| formula | case | method | remark | result |
|---|---|---|---|---|
| dissociation of adsorbed SiH₄ into adsorbed SiH₃ and H on (CH₃)₃CN-precovered Mo(110) (2.9 (CH₃)₃CN per nm²) | 1.75 nm² cell | RPBE//rev-vdW-DF2 | it may split as it lands | barrier height from the adsorbed reactant to the transition state 0.22 eV |
| bond scission of adsorbed CH₃CH(CH₃)CH₃ that gives CH₃C(CH₃)CH₃* and H* on ruthenium (101̄1) | - | rev-vdW-DF2 | this method missed its lab check | barrier height from the adsorbed reactant to the transition state 0.67 eV; apparent activation barrier, referenced to the gas-phase reactant 0.11 eV |
| OH* → H* + O* on Ir(211) | - | r2SCAN+rVV10//rev-vdW-DF2 | the same calculation in rev-vdW-DF2 missed its lab check | barrier height from the adsorbed reactant to the transition state 0.99 eV |
| reaction CCHC* → CHC* + C* on Rh(111) precovered with 4.0 CO per nm² | 1.01 nm² cell | rev-vdW-DF2 | this method missed its lab check on clean surfaces' barriers | barrier height from the adsorbed reactant to the transition state 1.22 eV; reverse barrier height, E_b,rev, from products at infinite separation on the surface 1.07 eV; change in apparent activation energy relative to the clean surface, both measured from the gas phase 0.17 eV |